Calculated properties

PET-OMAD-S+D3(BJ) (machine-learned potential) predicts that rhombohedral ZnGeN₂ [R3m] (external pressure of 6 GPa) has a lowest optical phonon at the zone centre (negative if imaginary) of 113.1 cm⁻¹.
PET-MAD-S 1.6 (machine-learned potential) gives orthorhombic SnHfO₄ [Cmmm] a lowest optical phonon at the zone centre (negative if imaginary) of 119.6 cm⁻¹.
DFT-LDA gives wurtzite ZnO [P6₃mc] (+1% strain applied along the [11̄00] axis) a lowest optical phonon at the zone centre (negative if imaginary) of 89.98 cm⁻¹.
MACE-MPA-0 (machine-learned potential) gives ScTaO4 [P21] a lowest optical phonon at the zone centre (negative if imaginary) of 105.3 cm⁻¹.
PET-OMat-S (machine-learned potential) gives HfGeSi [C2/c] a lowest optical phonon at the zone centre (negative if imaginary) of 102.4 cm⁻¹.
PBE+D3(BJ) gives Cd2HgS2Se [P3m1] a lowest optical phonon at the zone centre (negative if imaginary) of 16.26 cm⁻¹.
DFT (PBE) predicts that HfZrSe4 [I-4m2] has a lowest optical phonon at the zone centre (negative if imaginary) of -26.23 cm⁻¹.
DFT-LDA predicts that hexagonal BiTeCl [P6₃mc] has a lowest optical phonon at the zone centre (negative if imaginary) of 24.72 cm⁻¹.
DFT (PBEsol) gives LiInCl2 [P4/mmm] a lowest optical phonon at the zone centre (negative if imaginary) of -137.1 cm⁻¹.
DFT (PBE) gives CdZnTe2 [P3m1] a lowest optical phonon at the zone centre (negative if imaginary) of 31.55 cm⁻¹.
rVV10 gives Pb2SSe [P4/nmm] (+1.5% shear strain between [100] and [001]) a lowest optical phonon at the zone centre (negative if imaginary) of 14.79 cm⁻¹.
MACE-MPA-0+D3(BJ) (machine-learned potential) predicts that hexagonal MoWSe₂Te₂ [P6̄m2] has a lowest optical phonon at the zone centre (negative if imaginary) of 15.20 cm⁻¹.